Relaxed structures from a DFT study of Mn on Si's site in SiGe (F-43m); an ordered alloy

They can include metastable forms, forms that only their symmetry keeps from distorting, and reference structures, such as a clean host or a free molecule. Many lattices were held, and may come from another functional. Learned potentials proposed many of the starting structures, and made any amorphous part.

A supercell with the defect (108 Ge, 1 Mn and 107 Si atoms, charge -1, net moment 4 μB), relaxed in HSE06:
216
Lattice="-0.0001 0 -16.6403 16.6402 0 0.0001 0 -16.6402 0" pbc="T T T"
Ge 8.325 -8.335 -16.639
Ge 13.871 -8.319 -16.638
Ge 0.018 -5.527 -16.631
Ge 11.09 -5.549 -16.638
Ge 2.814 -2.817 -16.602
Ge 13.864 -2.762 -16.624
Ge 16.537 -0.004 -16.611
Si 1.351 -15.28 -15.268
Si 6.921 -15.264 -15.265
Si 12.477 -15.251 -15.25
Si 4.145 -12.502 -15.269
Si 9.702 -12.48 -15.255
Si 15.251 -12.484 -15.255
Si 1.386 -9.708 -15.257
Si 6.928 -9.715 -15.256
Si 12.481 -9.706 -15.254
Si 4.162 -6.932 -15.251
Si 9.705 -6.939 -15.252
Si 15.261 -6.924 -15.259
Si 12.477 -4.16 -15.253
Si 9.704 -1.388 -15.254
Si 1.426 -4.171 -15.23
Si 6.935 -4.165 -15.25
Si 4.177 -1.427 -15.236
Si 15.21 -1.365 -15.208
Ge 0.002 -13.871 -13.866
Ge 5.539 -13.876 -13.874
Ge 11.088 -13.866 -13.868
Ge 2.771 -11.105 -13.876
Ge 8.316 -11.096 -13.868
Ge 13.868 -11.095 -13.868
Ge 0.001 -8.319 -13.868
Ge 5.544 -8.325 -13.87
Ge 11.095 -8.321 -13.865
Ge 8.321 -5.551 -13.866
Ge 13.869 -5.545 -13.868
Ge 0.002 -2.774 -13.879
Ge 11.089 -2.775 -13.864
Ge 2.768 -0.016 -13.89
Ge 8.314 -0.001 -13.87
Ge 2.769 -5.57 -13.841
Ge 5.57 -2.774 -13.843
Ge 13.829 -0.002 -13.829
Si 4.149 -15.264 -12.493
Si 9.701 -15.253 -12.483
Si 15.248 -15.253 -12.478
Si 1.383 -12.479 -12.479
Si 6.928 -12.485 -12.486
Si 12.478 -12.48 -12.482
Si 4.158 -9.715 -12.486
Si 9.705 -9.708 -12.481
Si 15.253 -9.705 -12.483
Si 1.389 -6.951 -12.464
Si 6.932 -6.937 -12.482
Si 12.483 -6.933 -12.48
Si 4.164 -4.165 -12.479
Si 9.706 -4.164 -12.478
Si 15.259 -4.156 -12.484
Si 1.384 -1.389 -12.486
Si 6.948 -1.39 -12.465
Si 12.455 -1.388 -12.457
Ge 11.078 -16.637 -11.083
Ge 2.773 -13.87 -11.1
Ge 8.316 -13.867 -11.097
Ge 13.865 -13.863 -11.092
Ge 5.546 -11.096 -11.097
Ge 11.093 -11.094 -11.094
Ge 16.638 -11.09 -11.093
Ge 2.775 -8.335 -11.089
Ge 8.32 -8.321 -11.094
Ge 13.868 -8.32 -11.092
Ge 5.548 -5.551 -11.092
Ge 0 -5.55 -11.094
Ge 11.096 -5.548 -11.092
Ge 2.773 -2.775 -11.097
Ge 8.329 -2.777 -11.085
Ge 13.866 -2.775 -11.093
Ge 0 -0.001 -11.096
Ge 5.544 -0.001 -11.099
Si 1.386 -15.253 -9.709
Si 6.93 -15.253 -9.712
Si 12.477 -15.251 -9.708
Si 4.159 -12.48 -9.711
Si 9.705 -12.481 -9.708
Si 15.252 -12.476 -9.707
Si 1.387 -9.706 -9.707
Si 6.933 -9.708 -9.708
Si 12.481 -9.706 -9.706
Si 4.161 -6.939 -9.708
Si 9.708 -6.933 -9.706
Si 15.254 -6.933 -9.704
Si 1.387 -4.161 -9.709
Si 6.935 -4.164 -9.707
Si 12.482 -4.16 -9.704
Si 4.16 -1.388 -9.71
Si 9.707 -1.387 -9.706
Si 15.253 -1.386 -9.708
Ge 2.775 -16.639 -8.322
Ge 8.33 -16.637 -8.335
Ge 13.865 -16.637 -8.324
Ge -0.001 -13.862 -8.324
Ge 5.546 -13.866 -8.325
Ge 11.094 -13.864 -8.319
Ge 2.774 -11.085 -8.33
Ge 8.32 -11.094 -8.321
Ge 13.868 -11.09 -8.317
Ge 0 -8.322 -8.318
Ge 5.548 -8.321 -8.318
Ge 11.095 -8.319 -8.319
Ge 2.776 -5.549 -8.324
Ge 8.321 -5.548 -8.318
Ge 13.87 -5.546 -8.317
Ge 0.002 -2.771 -8.322
Ge 5.55 -2.775 -8.325
Ge 11.088 -2.774 -8.325
Si 1.387 -12.464 -6.951
Si 6.956 -1.388 -6.958
Si 4.163 -15.251 -6.936
Si 9.705 -15.251 -6.936
Si 15.254 -15.252 -6.937
Si 6.932 -12.48 -6.935
Si 12.482 -12.479 -6.931
Si 4.16 -9.706 -6.932
Si 9.707 -9.706 -6.933
Si 15.255 -9.705 -6.927
Si 1.391 -6.934 -6.935
Si 6.933 -6.933 -6.931
Si 12.483 -6.932 -6.93
Si 4.161 -4.16 -6.937
Si 9.709 -4.16 -6.931
Si 15.256 -4.154 -6.93
Si 1.388 -1.385 -6.934
Si 12.466 -1.381 -6.948
Ge 0.006 -16.628 -5.551
Ge 2.768 -13.844 -5.574
Ge 2.79 -2.762 -5.55
Ge 13.845 -2.766 -5.569
Ge 5.584 -0.002 -5.584
Ge 11.089 -16.637 -5.548
Ge 8.321 -13.863 -5.548
Ge 13.869 -13.868 -5.545
Ge 0 -11.096 -5.544
Ge 5.546 -11.095 -5.546
Ge 11.097 -11.09 -5.546
Ge 2.775 -8.319 -5.542
Ge 8.321 -8.32 -5.546
Ge 13.872 -8.312 -5.541
Ge 0.01 -5.542 -5.546
Ge 5.546 -5.545 -5.544
Ge 11.097 -5.546 -5.544
Ge 8.321 -2.775 -5.547
Si 6.936 -15.253 -4.165
Si 12.476 -15.252 -4.159
Si 1.414 -15.239 -4.186
Si 4.159 -12.485 -4.163
Si 9.706 -12.476 -4.162
Si 15.262 -12.492 -4.152
Si 1.387 -9.708 -4.158
Si 6.931 -9.705 -4.161
Si 12.486 -9.705 -4.158
Si 4.155 -6.924 -4.153
Si 9.709 -6.933 -4.159
Si 15.261 -6.923 -4.153
Si 6.93 -4.156 -4.155
Si 12.483 -4.154 -4.157
Si 1.397 -4.143 -4.155
Si 4.206 -1.366 -4.203
Si 9.705 -1.386 -4.161
Si 15.225 -1.372 -4.189
Ge 2.8 -0.007 -2.875
Ge 13.863 -16.628 -2.768
Ge 0.004 -13.894 -2.77
Ge 5.546 -13.872 -2.771
Ge 11.089 -13.862 -2.774
Ge 2.771 -11.1 -2.772
Ge 8.32 -11.09 -2.775
Ge 13.87 -11.096 -2.773
Ge 0.005 -8.317 -2.768
Ge 5.545 -8.319 -2.772
Ge 11.096 -8.322 -2.773
Ge 2.783 -5.527 -2.755
Ge 8.32 -5.55 -2.774
Ge 13.867 -5.542 -2.763
Ge 5.535 -2.774 -2.771
Ge 11.092 -2.771 -2.771
Ge 16.574 -2.781 -2.841
Ge 8.317 -0.001 -2.773
Si 4.144 -15.282 -1.422
Si 9.705 -15.253 -1.388
Si 15.227 -15.237 -1.359
Si 1.384 -12.493 -1.39
Si 6.934 -12.48 -1.391
Si 12.462 -12.463 -1.386
Si 4.157 -9.708 -1.388
Si 9.707 -9.706 -1.387
Si 15.256 -9.708 -1.386
Si 6.95 -6.951 -1.384
Si 1.389 -6.924 -1.385
Si 12.479 -6.934 -1.383
Si 9.705 -4.161 -1.386
Si 15.259 -4.142 -1.377
Mn 1.404 -1.368 -1.364
Si 6.928 -1.389 -1.389
Si 12.48 -1.385 -1.385
Si 4.185 -4.172 -1.348
Ge 11.092 -16.639 0.002
Ge 2.759 -13.904 -0.015
Ge 8.314 -13.87 -0.001
Ge 13.84 -13.844 -0.006
Ge 0.001 -11.1 -0.002
Ge 5.538 -11.104 -0.002
Ge 11.084 -11.085 0.001
Ge 2.774 -8.317 0.001
Ge 5.573 -5.57 -0.004
Ge 8.317 -2.775 0
Ge 5.524 -0.016 -0.005
